V₂NbN₃ (space group P6̄), (0001) in-plane biaxial strain of +1.5%
functional: rSCAN
electronic density of states near the Fermi level (within about 0.2 eV): 0.257 states/eV per atom
strain-induced change in total energy: 9.023 meV/atom
average in-plane stress (tensile positive): 9.935 GPa